DFT results

Task: estimate the r2SCAN+SOC result for a neutral Pt vacancy (site 2 of 4) in Ca2ScPt7P3 [No. 119] (vs. pure elements, 26 atoms/cell) (remark: doubtful: it includes the strain energy of another functional's geometry).
Answer: energy of formation 1.71 eV

Task: estimate the MVS result for a (010) slab of AgAuS2 [No. 12] (7.2 Å thick layer).
Answer: DOS within ~0.2 eV of EF 0.495 states/eV per atom

Task: estimate the r2SCAN result for Ru2RhCo2Al5 [Pm].
Answer: average bond length from Ru to its 8 closest atoms 2.537 Å and average bond length from Rh to its 8 closest atoms 2.571 Å

Q: What does PET-OMat-S (machine-learned potential) give for a neutral Si-on-Pt antisite in PtPdNi2Si2 [No. 99] (vs. pure elements, 24 atoms/cell)?
A: The energy of formation is 2.40 eV.

Task: estimate the PBEsol result for a (101) slab of VIr3In2 [No. 123] (8.4 Å thick layer).
Answer: DOS within ~0.2 eV of EF 0.800 states/eV per atom

Task: estimate the LDA result for Cu2Ga2Te3S [No. 5] (remark: doubtful: it includes the strain energy of another functional's geometry).
Answer: mixing enthalpy with respect to I-42d CuGaTe2 and I-42d CuGaS2 24.40 meV/atom

Q: What does HSE12 give for AlCu [No. 11]?
A: The calculated band gap is 0.00 eV.
In the lab, AlCu (body-centered orthorhombic) shows a band gap of 0 eV (metallic, no gap).

Q: What does HISS give for a (100) slab of FrNa2AsS4 [No. 121] (10.8 Å thick layer)?
A: The ionisation energy is 6.56 eV.